DFT (LDA) predicts that Zr4S5SeTe2 (Pm) has a density of states within about 0.4 eV of the Fermi level of 0.209 states/eV per atom.
WC gives O substituting for N in HfZrN (P3m1) (1 in 9) a density of states within about 0.4 eV of the Fermi level of 0.732 states/eV per atom.
hybrid DFT (HSE06) gives CuMo3 (Pm-3n) a density of states within about 0.4 eV of the Fermi level of 0.643 states/eV per atom.
DFT (r2SCAN) gives a neutral Ge-on-Ir antisite in Ca3Ir4Ge4 (I-43m) (33-atom cell) a density of states within about 0.4 eV of the Fermi level of 0.263 states/eV per atom.
r2SCAN+SOC predicts that a Pt_Nb⁰ center (site 2 of 2) in a sheet of Nb2SnPtS8 (36-site supercell) has a density of states within about 0.4 eV of the Fermi level of 0.244 states/eV per atom.
mBEEF predicts that a v_Hf⁰ center (site 1 of 4) in Zr3Hf4C2N5 (P1) (42-site supercell) has a density of states within about 0.4 eV of the Fermi level of 0.214 states/eV per atom.
hybrid DFT (HSE06) predicts that AlB2-type WB2 has a density of states within about 0.4 eV of the Fermi level of 0.352 states/eV per atom.
hybrid DFT (HSE06) predicts that a Si_In center in InRh4TiMg2 (P4/mmm) (substitution level 1/4) has a density of states within about 0.4 eV of the Fermi level of 0.185 states/eV per atom.
r2SCAN+rVV10 gives a P_Se center (site 4 of 4) in MoTiSe2Te2 (P3m1) (substitution level 1/12) a density of states within about 0.4 eV of the Fermi level of 0.452 states/eV per atom.
MS-PBEl predicts that a Li_Ag center in AgRhMg4 (P4/mmm) (substitution level 1/4) (remark: doubtful) has a density of states within about 0.4 eV of the Fermi level of 0.297 states/eV per atom.
r2SCAN-L gives a neutral Rh vacancy in LaRuRhAs2 (I-4m2) (25-atom cell) a density of states within about 0.4 eV of the Fermi level of 0.556 states/eV per atom.
DFT (r2SCAN) predicts that a Sn_Ga center in GaIr2Ti (P4/mmm) (substitution level 1/8) has a density of states within about 0.4 eV of the Fermi level of 0.503 states/eV per atom.
r2SCAN+SOC predicts that a neutral Mo vacancy (site 2 of 5) in WMo14Al (P4/mmm) (32-atom cell) has a density of states within about 0.4 eV of the Fermi level of 0.643 states/eV per atom.
r2SCAN+D3(BJ) predicts that a Sb_Pt center in Ag3Pt (Pm-3m) (substitution level 1/8) has a density of states within about 0.4 eV of the Fermi level of 0.249 states/eV per atom.
DFT (PBEsol) predicts that a neutral Nb vacancy in TiNbMo2N4 (P-6m2) (32-atom cell) has a density of states within about 0.4 eV of the Fermi level of 0.524 states/eV per atom.
hybrid DFT (HSE06) predicts that Al substituting for Ga in Ti10Ga6N (P-31m) (16.7% Al) has a density of states within about 0.4 eV of the Fermi level of 0.625 states/eV per atom.
AM05 predicts that Cr substituting for Mo (8-fold site) in Ta4W2Mo3 (P-3m1) (1 in 12) has a density of states within about 0.4 eV of the Fermi level of 0.645 states/eV per atom.
MS0 predicts that NbAu2 (P6/mmm) has a density of states within about 0.4 eV of the Fermi level of 0.333 states/eV per atom.
SG4 gives TiPd8 (I4/mmm) a density of states within about 0.4 eV of the Fermi level of 0.937 states/eV per atom.
MS2 predicts that a Ti_Nb⁰ center in Zn4NbTi (F-43m) (24-site supercell) has a density of states within about 0.4 eV of the Fermi level of 0.983 states/eV per atom.
HISS predicts that CoLa (P63/mmc) has a density of states within about 0.4 eV of the Fermi level of 0.470 states/eV per atom, a spin polarisation near the Fermi level of 6.67 % and a largest spin moment on one atom of 1.599 μB.
DFT (PBEsol) predicts that HfTi2B4 (Immm) has a density of states within about 0.4 eV of the Fermi level of 0.370 states/eV per atom.
DFT (r2SCAN) gives a neutral Sr vacancy (next to 5 Ga and 3 Pd) in Sr3PdGa3 (P-1) (28-atom cell) a density of states within about 0.4 eV of the Fermi level of 0.674 states/eV per atom.
PBEsol+D3(BJ) predicts that BaSi2 (R-3m) has a density of states within about 0.4 eV of the Fermi level of 0.360 states/eV per atom.